Computed values

| formula | symmetry | theory | enthalpy of formation [eV atom⁻¹] |
|---|---|---|---|
| AgCuSe | Cmcm | r2SCAN+rVV10 | -0.05 |
| Ba₂Ce₂O₅ | Pbam | r2SCAN+U | -3.33 |
| La2MnGe4 | Amm2 | DFT (r2SCAN) | -0.68 |
| AlOs₅Zr₄ | R3̄m | DFT (PBE) | -0.50 |
| LuMgBC2 | P4/nmm | DFT (r2SCAN) | -0.26 |
| BiCsPb | Cmc2₁ | DFT (r2SCAN) | -0.39 |
| BrOU | P4/nmm | r2SCAN+rVV10 | -2.72 |
| NiV2O6 | C2/c | r2SCAN+U | -2.11 |
| FO₄PTh | P2₁/c | DFT (r2SCAN) | -3.40 |
| GaInPd | P4/nmm | DFT (r2SCAN) | -0.44 |
| BaMg₅Sb₄ | P3̄m1 | DFT (r2SCAN) | -0.72 |
| AlCaIrO₅ | C2/c | DFT (r2SCAN) | -2.23 |